DFT results

## Hf6Sn2Ge (P-62m)
PET-OMAD-S (machine-learned potential) results
elastic modulus C44: 76.52 GPa
Voigt-Reuss-Hill Poisson ratio ν_VRH: 0.300
v_L (polycrystal): 3.916 km/s
S-wave velocity of the polycrystalline material: 2.093 km/s
Debye characteristic temperature from elastic data: 253.4 K

## La5Ag2Sb (I4/mcm), Li_Ag, 1 out of 8
PBEsol results
substitutional energy: 0.79 eV

## KNa2Ag3P2 (R-3m)
r2SCAN+rVV10 results
calculated width of the largest electronic gap close to E_F: 0.801 eV
calculated energy gap between occupied and unoccupied states: 0.801 eV

## MgZrRh (Pnma), (001) surface, 12.2 Å film
r2SCAN+SOC results
DOS near E_F (about ±0.2 eV): 0.674 states/eV per atom

## InAl7PAs7 (Cm)
DD-RSH-CAM results
calculated width of the largest electronic gap close to E_F: 2.148 eV
calculated energy gap between occupied and unoccupied states: 2.148 eV

## MgY2Sc (P4/mmm), (110) surface, 5.0 Å film
optPBE-vdW results
surface formation energy: 0.99 J m⁻²

## Au3Cu2 (I4/mmm)
WC results
DOS near E_F (about ±0.2 eV): 0.298 states/eV per atom

## Pb3SnSe4, (110)-oriented slab, parent-cubic {100} orientation, thickness of about 12 Å, with replacement of the outermost tin by germanium
HSE06 results
calculated minimum direct band gap: 1.320 eV

## GaAlAs2 (P-3m1)
r2SCAN+rVV10+SOC results
remark: doubtful: it includes the strain energy of another functional's geometry
formation energy: -0.15 eV atom⁻¹

## DyCuOSe (P4/nmm)
r2SCAN+SOC results
remark: not the ground state
DOS near E_F (about ±0.2 eV): 0.631 states/eV per atom
maximum atom-resolved spin moment: 4.717 μB
largest orbital moment magnitude on any atom: 0.622 μB

## CdZn4S2Te3 (Cm), V_Zn^× (site 1 of 4), 30-atom supercell, elemental reference states
MS-B86bl results
remark: doubtful: it includes the strain energy of another functional's geometry
defect formation energy: 2.26 eV

## ZnCd5Se3S3 (Pm)
Stillinger-Weber (force field) results
Debye characteristic temperature from elastic data: 295.3 K

## γ-Y2Si2O7, Ga_Si, 1 out of 8
HSE06 results
lattice parameter a: 4.754 Å
unit-cell edge length b: 10.89 Å
c-axis lattice parameter: 5.600 Å
average distance from the impurity site to the 4 nearest atoms: 1.816 Å
ΔV_atom/V_atom: 1.622 %

## SrRuCuO5 (C2/c), Ru_Cu^×, 32-atom supercell, elemental reference states
PBEsol results
defect formation energy: -1.05 eV

## LaZnAsN (P63mc), N_As^×, supercell of 32 atoms
PBEsol results
DOS near E_F (about ±0.4 eV): 0.717 states/eV per atom

## YNi2B2C (I4/mmm), (100) slab, t_film = 3.5 Å
PBEsol results
surface formation energy: 2.36 J m⁻²